compound  space group  system  functional  lattice constant a [Å]  lattice constant b [Å]  lattice constant c [Å]  mean distance from the doped site to its 3 nearest neighbours [Å]  change in volume per atom [%]
UFeGe  P2_1/m  Si at the Ge position (3-fold site), 1 in 8  DFT-PBEsol  6.675  4.345  6.818  2.430  -0.622